## substrate-free Hf0.5Zr0.5O2 film with a thickness of 5 cation layers, cut parallel to the (111) plane of the polar Pca21 crystal, P ∥ c, alt. Hf/Zr planes, O swapped for NH on both sides, 2 per side per 45 Å²
r2SCAN+rVV10 results
remark: not checked against measurements
parent bulk phase energy with the monoclinic (P21/c) bulk set to zero: 38.7 meV per cation

## a free-standing (210) film of 3 cation layers cut from antipolar orthorhombic (Pbca) HfO2, indexed on a 10.0 × 5.2 × 5.0 Å cell, bare
PBEsol on r2SCAN+rVV10 geometries results
remark: not checked against measurements
parent bulk phase energy with the monoclinic (P21/c) bulk set to zero: 42.3 meV per cation

## free-standing ZrO2 slab (parent phase: tetragonal P42/nmc, orientation: (101), cation layers: 8), each surface loses 4 O per 45 Å² cell and gains 2 F per O lost, hkl referred to a 3.6 × 3.6 × 5.2 Å cell
r2SCAN on r2SCAN+rVV10 geometries results
remark: not checked against measurements
parent bulk phase energy with the monoclinic (P21/c) bulk set to zero: 79.8 meV per cation